Computed values

| Formula | Case | Method | Remark | Thermodynamically stable charge state at E$_F$ = E$_{VBM}$ of monoclinic HfO$_2$ [e] | Charge state of lowest formation energy, Fermi level at the CBM of monoclinic HfO$_2$ [e] |
|---|---|---|---|---|---|
| H atom in an interstitial position near the boundary between monoclinic HfO$_2$(001) and amorphous SiO$_2$ | 0.6 Å into the monoclinic HfO2 from interface 2, bonded to 1 O at charge +2, bonded to 1 Hf + 1 Si at charge -1 | hybrid DFT (HSE06) | one site in one model; shallow levels aren't counted; its depth differs with its charge | 1 | -1 |